Simulation summary

Compound & Space group & Functional & O 2p electron count per atom (filled states) & VBM-referenced center of mass of the occupied O 2p partial DOS [eV] \\
\hline
monoclinic CeRb2O3 & #12 & DFT (r2SCAN) & 4.9 & -0.98 \\